Computed values

TlCuZn10S12 in Cm
functional: r2SCANh
V/N: 20.0 Å3/atom

Hf₆HgZn₂C₄Bi in P2₁/m
functional: r²SCAN
V/N: 16.4 Å3/atom

Si₃SbAs₂ in C2/m
functional: HSE06
calculated band-gap energy: 1.47 eV

Ca₅Al₆V₄O₂₄ in I4₁22
functional: HSE06
V/N: 11.4 Å3/atom

PrRhS3 in Pnma
functional: r²SCAN
rigidity modulus: 43 GPa
elastic modulus (E): 112 GPa

CuScTe₂ in P3m1
functional: r2SCAN+rVV10
magnetic moment: 0.00 μB per atom

InVF₃(100) slab in Pm3̄m, against: Si
functional: band alignment (HSE06, as a correction to r2SCAN+rVV10)
remark: from the mean of two faces 0.7 eV apart
HSE06 conduction band offset at the most stable surface relative to Si: 2.51 eV
VBO relative to Si (HSE06, lowest-energy facet, positive for a VBM below that of Si): -1.41 eV
min(CBO, VBO) vs. Si (HSE06): -1.41 eV

Pd3Pb3Bi4 in P4/m, (101) surface
functional: r²SCAN
surface formation energy: 0.50 J/m^2